[PET-MAD-S 1.6 (machine-learned potential)] ordered Al0.8Ga0.2P (I-4, no. 82), lattice fixed to that of Al4GaAs5: elastic stiffness c44 = 53.24 GPa, ν (Hill average) = 0.172, polycrystalline longitudinal sound velocity = 6.739 km s⁻¹, vt (polycrystal) = 4.239 km s⁻¹, Debye temperature ΘD from the average sound velocity = 489.2 K
[HSE06 hybrid DFT] chalcopyrite CuBSe2, +1% biaxial strain in (100), no Poisson relaxation: calculated Eg (direct) = 2.490 eV, median energy of optical excitations = 6.245 eV, energy relative to the unstrained structure = 2.603 meV atom⁻¹, average in-plane normal stress (+ tensile, − compressive) = 2.103 GPa
[SevenNet-l3i5 (machine-learned potential)] V3Mn5Co3Zn (P3m1): V/N = 11.8 Å^3/atom
[PET-OMat-S (machine-learned potential)] Ti3Ru4Ni2Al3 (P-3m1, no. 164), P-3m1-ordered, unlike-pair fraction 67% (remark: without LO-TO splitting): highest phonon wavenumber at q = 0 (without LO–TO splitting) = 333 cm⁻¹